Na2ZnSnSeTe3 [Cm] by PBEsol => lowest optical phonon frequency at Γ (imaginary shown as negative) 32.55 cm-1
Si2Ge3C [Imm2], (001)-plane biaxial strain: +1%, cell clamped out of plane by MACE-MPA-0 (machine-learned potential) => lowest optical phonon frequency at Γ (imaginary shown as negative) 100.0 cm-1
Ta3TiW4 [P4/mmm] by PET-OMAD-S (machine-learned potential) => lowest optical phonon frequency at Γ (imaginary shown as negative) 46.21 cm-1
AuRbCsF6 [Cm], biaxial ε∥ = +2%, (010) plane by PBEsol => lowest optical phonon frequency at Γ (imaginary shown as negative) 49.16 cm-1